Simulation summary

We ran TM on NaLaSeSO₈ (P3m1) (remark: doubtful: it includes the strain energy of another functional's geometry) and found that its E_form is -1.86 eV/atom.

When ZrFe₂Sn intermetallic (Fm-3m) is calculated with PET-OMat-S (machine-learned potential), the E_form is -0.22 eV/atom.

When the lanthanum ruthenium germanide LaRu₂Ge (Cmcm) is calculated with r²SCAN, the E_form is -0.51 eV/atom.

We ran PBEsol on the barium copper nickel fluoride BaCuNiF₆ (C2) and found that its E_form is -2.35 eV/atom.

We ran mBEEF on AgCu5Sn2 (Pmm2) (remark: doubtful: it includes the strain energy of another functional's geometry) and found that its E_form is -0.01 eV/atom.

When WSbBi (I4/mmm) is calculated with rev-vdW-DF2, the E_form is 0.21 eV/atom.

We ran optPBE-vdW on Ti₂RhCu₃Al₂ intermetallic (P3m1) (remark: doubtful: it includes the strain energy of another functional's geometry) and found that its E_form is -0.38 eV/atom.

When Ta₂Sc₂BC₂ (P1) is calculated with PBEsol, the E_form is -0.51 eV/atom.

We ran WC on PdNi₂In intermetallic (I-4m2) (remark: doubtful: it includes the strain energy of another functional's geometry) and found that its E_form is -0.17 eV/atom.

We ran vdW-DF3-opt2 on YPd₄Cu₂In intermetallic (R-3m) (remark: doubtful: it includes the strain energy of another functional's geometry) and found that its E_form is -0.49 eV/atom.

We ran SevenNet-0 (machine-learned potential) on the scandium cobalt selenide Sc₆CoSe₂ (P-62m) and found that its E_form is -0.84 eV/atom.

When the lithium lanthanum silicide Li₂LaSi₂ (P4/mmm) is calculated with PBEsol, the E_form is -0.44 eV/atom.

When the cadmium zinc tin oxide CdZn₃SnO₆ (R3m) is calculated with TPSS (remark: doubtful: it includes the strain energy of another functional's geometry), the E_form is -1.35 eV/atom.

We ran PBEsol on KCaBi (P4/nmm) and found that its E_form is -0.71 eV/atom.

When the uranium ruthenium boride URuB₄ (Cmmm) is calculated with HSE06 (remark: doubtful: it includes the strain energy of another functional's geometry), the E_form is -0.64 eV/atom.

We ran vdW-DF3-opt1 on Ta2Sn3Se10 (P-3m1) (remark: doubtful: it includes the strain energy of another functional's geometry) and found that its E_form is -0.51 eV/atom.

When the cesium silver cadmium telluride CsAgCdTe₂ (I-4m2) is calculated with HSE06, the E_form is -0.73 eV/atom.

We ran PBEsol on Ga₂SbBi (P-4m2) and found that its E_form is -0.03 eV/atom.

We ran LDA on TaVCo₃Cu intermetallic (R3m) (remark: doubtful: it includes the strain energy of another functional's geometry) and found that its E_form is -0.08 eV/atom.

We ran r²SCAN on CuPbSrO₂F₂ (Cmcm) and found that its E_form is -2.23 eV/atom.

When Cd₂Ba₂Sb₂O (I4/mmm) is calculated with r²SCAN, the E_form is -1.11 eV/atom.

When Ta₄TiNbFe₂ intermetallic (P4/mmm) is calculated with r²SCAN, the E_form is 0.01 eV/atom.

We ran LDA on the zirconium platinum sulfide Zr₂PtS₆ (P-3m1) (remark: doubtful: it includes the strain energy of another functional's geometry) and found that its E_form is -1.29 eV/atom.

We ran r²SCAN on WCu₅ intermetallic (P-62m) and found that its E_form is 0.29 eV/atom.